DFT results

formula, space group, theory, result
CrMn3Rh12 intermetallic, "P4/mmm, No. 123", DFT-r2SCAN, Cr 3d projected DOS at the Fermi level (states/eV per Cr atom) 0.91; Mn 3d projected DOS at the Fermi level (states/eV per Mn atom) 0.48; Rh 4d projected DOS at the Fermi level (states/eV per Rh atom) 0.99
BiLa6As2S3, "C2/m, No. 12", r²SCAN+rVV10, La 5d projected DOS at the Fermi level (states/eV per La atom) 0.56; La 4f projected DOS at the Fermi level (states/eV per La atom) 0.11; Bi 6s projected DOS at the Fermi level (states/eV per Bi atom) 0.001; Bi 6p projected DOS at the Fermi level (states/eV per Bi atom) 0.13; As 4s projected DOS at the Fermi level (states/eV per As atom) 0.001; As 4p projected DOS at the Fermi level (states/eV per As atom) 0.073
Ca3Ag2Zn4 intermetallic, "C2/m, No. 12", DFT-r2SCAN, Ca 3d projected DOS at the Fermi level (states/eV per Ca atom) 0.60; Ag 4d projected DOS at the Fermi level (states/eV per Ag atom) 0.035; Zn 3d projected DOS at the Fermi level (states/eV per Zn atom) 0.006
Sc4BiSb2, I-42d, DFT-r2SCAN, Sc 3d projected DOS at the Fermi level (states/eV per Sc atom) 0.48; Bi 6s projected DOS at the Fermi level (states/eV per Bi atom) 0.003; Bi 6p projected DOS at the Fermi level (states/eV per Bi atom) 0.084; Sb 5s projected DOS at the Fermi level (states/eV per Sb atom) 0.005; Sb 5p projected DOS at the Fermi level (states/eV per Sb atom) 0.075